Calculated properties

formula & space group & system & method & remark & result \\
\hline
trigonal TaW3Mo2N6 & P3m1, no. 156 & ε_biax = +0.8% in the (0001) plane & PET-OMat-S (machine-learned potential) & - & strain energy per atom 2.206 meV per atom; mean biaxial stress (tension positive) 4.179 GPa \\
layered LiTiO2 & R-3m & +1.6% uniaxial strain along [1-100] & PET-MAD-S 1.6 (machine-learned potential) & - & strain energy per atom 1.424 meV per atom; σ (uniaxial, tension positive) 3.082 GPa \\
monoclinic ordered Ge0.3125Si0.6875 & Pm, no. 6 & ε_biax = -0.5% in the (001) plane & Tersoff (force field) & - & strain energy per atom 0.680 meV per atom; mean biaxial stress (tension positive) -1.048 GPa \\
rhombohedral AlB5N6 & R32, no. 155 & ε_biax = +1% in the (0001) plane & MACE-MPA-0+D3(BJ) (machine-learned potential) & - & strain energy per atom 5.145 meV per atom; mean biaxial stress (tension positive) 8.657 GPa \\
tetragonal ordered Mn3In0.5Ga0.5C & P4/mmm, no. 123 & ε_biax = +1.5% in the (001) plane & MACE-MPA-0 (machine-learned potential) & - & strain energy per atom 5.052 meV per atom; mean biaxial stress (tension positive) 4.308 GPa \\
monoclinic HfGe2SiO8 & Pm, no. 6 & ε_biax = -1.6% in the (001) plane & PBEsol & - & strain energy per atom 5.840 meV per atom; mean biaxial stress (tension positive) -5.971 GPa \\
tetragonal Fe2Co3Ag3 & P4mm, no. 99 & uniaxially strained by +2.4% along [100], zero transverse strain & EAM (force field) & - & strain energy per atom 4.681 meV per atom; σ (uniaxial, tension positive) 4.475 GPa \\
monoclinic TiVO4 & Pc, no. 7 & ε_biax = -1.5% in the (010) plane & PET-OMat-S (machine-learned potential) & - & strain energy per atom 4.205 meV per atom; mean biaxial stress (tension positive) -4.297 GPa \\
NiAl5 & C2/m & -4.5% uniaxial strain along [100], other dimensions held & EAM (force field) & - & strain energy per atom 17.41 meV per atom; σ (uniaxial, tension positive) -8.878 GPa \\
Re2MoO9 & P4/mmm & -3% uniaxial strain along [110], other dimensions held & PBE & doubtful & strain energy per atom 16.38 meV per atom \\
trigonal ordered Ga0.5Al0.5N & P3m1, no. 156 & uniaxial [11-20] strain of -1.5% & LDA & - & strain energy per atom 2.487 meV per atom; σ (uniaxial, tension positive) -4.902 GPa \\
Pb2ZrTiO6 & Pmm2 & +0.5% biaxial strain in the (010) plane & r2SCAN & - & strain energy per atom 0.216 meV per atom; mean biaxial stress (tension positive) 0.950 GPa \\